- LaNbN2S (space group P4mm), gap: HSE06, wavelength: 589, thickness: 500: PBE with independent particles and HSE06's gap ε_∞ (IPA) 9.66
- NaMgN (space group P4/nmm, no. 129): r2SCAN+rVV10 with independent particles and r2SCAN+rVV10's gap ε_∞ (IPA) 5.02, polarization anisotropy of the absorption onset 0.83 eV
- KAg3Se2 (space group P-3m1): an independent-particle absorption spectrum (r2SCAN, shifted to HSE06's gap) ε_∞ (IPA) 5.38, long-wavelength birefringence in the independent-particle approximation 0.033, static refractive index in the independent-particle approximation 2.32, polarization anisotropy of the absorption onset 0.62 eV, computed absorption onset offset E_onset − E_g 0.40 eV
- LiAgGe₂Te₃ (space group Cm, no. 8), gap: HSE06, wavelength: 589, thickness: 500: r2SCAN with independent particles and HSE06's gap ε_∞ (IPA) 17.54
- potassium pyrosulfate (K₂S₂O₇) (space group C2, no. 5): an independent-particle absorption spectrum (r2SCAN, shifted to HSE06's gap) ε_∞ (IPA) 2.26, Abbe number V_d 80.1, polarization anisotropy of the absorption onset 0.33 eV, computed absorption onset offset E_onset − E_g 1.24 eV
- Cu₂UO₂Cl₄ (space group I4/m, no. 87): an independent-particle absorption spectrum (r2SCAN+D4, shifted to HSE06's gap) ε_∞ (IPA) 3.71, long-wavelength birefringence in the independent-particle approximation 0.112, static refractive index in the independent-particle approximation 1.93, computed absorption onset offset E_onset − E_g 0.03 eV
- Ag₃B₆O₁₀I (space group R3m, no. 160), gap: HSE06, wavelength: 532, thickness: 500: r2SCAN with independent particles and HSE06's gap ε_∞ (IPA) 3.43
- NaAg₂HS₂ (space group P3m1, no. 156): r2SCAN with independent particles and r2SCAN's gap ε_∞ (IPA) 6.45, polarization anisotropy of the absorption onset 1.48 eV
- In₂TeSe₂ (space group I4₁md, no. 109): r2SCAN+rVV10 with independent particles and r2SCAN+rVV10's gap ε_∞ (IPA) 6.78, polarization anisotropy of the absorption onset 0.50 eV
- niobium tetrabromide (NbBr₄) (space group C2/m, no. 12): an independent-particle absorption spectrum (r2SCAN+D4, shifted to HSE06's gap) ε_∞ (IPA) 5.71, computed absorption onset offset E_onset − E_g 0.54 eV
- InGeTe3 (space group P-31m): r2SCAN+rVV10 with independent particles and G0W0's gap ε_∞ (IPA) 11.47
- GaAl₂AsSe₃ (space group Cm, no. 8): r2SCAN+rVV10 with independent particles and HSE06's gap ε_∞ (IPA) 6.62, polarization anisotropy of the absorption onset 1.04 eV, photovoltaic efficiency limit for an absorber thickness of 500 nm 12.7 %, absorption coefficient at 589 nm 0.50 per μm
- BiGeSbO₆ (space group P312, no. 149), gap: HSE06, wavelength: 589, thickness: 500: r2SCAN with independent particles and HSE06's gap ε_∞ (IPA) 4.36
- Na3Hg6Sn4F23 (space group P1): r2SCAN with independent particles and HSE06's gap ε_∞ (IPA) 3.15, polarization anisotropy of the absorption onset 0.01 eV, photovoltaic efficiency limit for an absorber thickness of 500 nm 2.0 %, absorption coefficient at 589 nm 0.00 per μm
- cesium pyrosulfate (Cs₂S₂O₇) (space group C2, no. 5): an independent-particle absorption spectrum (r2SCAN, shifted to HSE06's gap) ε_∞ (IPA) 2.19, Abbe number V_d 73.2, polarization anisotropy of the absorption onset 0.24 eV, computed absorption onset offset E_onset − E_g 1.28 eV
- Ba₁₀N₅Br₄Cl (space group R-3m, no. 166): an independent-particle absorption spectrum (r2SCAN+rVV10, shifted to HSE06's gap) ε_∞ (IPA) 4.84, long-wavelength birefringence in the independent-particle approximation 0.009, static refractive index in the independent-particle approximation 2.20, polarization anisotropy of the absorption onset 0.29 eV, computed absorption onset offset E_onset − E_g 0.49 eV
- NaMgAs (space group P4/nmm): r2SCAN+rVV10 with independent particles and HSE06's gap ε_∞ (IPA) 7.16, polarization anisotropy of the absorption onset 0.44 eV, photovoltaic efficiency limit for an absorber thickness of 500 nm 24.2 %, absorption coefficient at 589 nm 2.67 per μm
- Li₄TiCuP₃ (space group Imm2, no. 44): an independent-particle absorption spectrum (r2SCAN+rVV10, shifted to HSE06's gap) ε_∞ (IPA) 9.15, long-wavelength birefringence in the independent-particle approximation 0.111, static refractive index in the independent-particle approximation 3.03, polarization anisotropy of the absorption onset 0.07 eV, computed absorption onset offset E_onset − E_g 0.43 eV
- Li2BaS2 (space group I4/mmm): r2SCAN+rVV10 with independent particles and HSE06's gap ε_∞ (IPA) 4.61, Abbe number V_d 18.0, polarization anisotropy of the absorption onset 0.54 eV, photovoltaic efficiency limit for an absorber thickness of 500 nm 2.3 %, absorption coefficient at 589 nm 0.00 per μm
- KCuSe (space group P6₃/mmc, no. 194): r2SCAN+rVV10 with independent particles and HSE06's gap ε_∞ (IPA) 5.78, polarization anisotropy of the absorption onset 2.50 eV, photovoltaic efficiency limit for an absorber thickness of 500 nm 32.5 %, absorption coefficient at 589 nm 6.66 per μm
- BSeF (space group Amm2, no. 38), gap: HSE06, wavelength: 589, thickness: 500: PBE with independent particles and HSE06's gap ε_∞ (IPA) 3.09
- CsAg2HS2 (space group P3m1): r2SCAN with independent particles and r2SCAN's gap ε_∞ (IPA) 5.71, polarization anisotropy of the absorption onset 1.41 eV
- CdSb₂Br₂ (space group P-3m1, no. 164): r2SCAN with independent particles and rev-vdW-DF2's gap ε_∞ (IPA) 9.40, polarization anisotropy of the absorption onset 0.61 eV
- Ba₂Zn₂As₂O (space group P-6m2, no. 187): r2SCAN with independent particles and r2SCAN's gap ε_∞ (IPA) 9.81, polarization anisotropy of the absorption onset 0.93 eV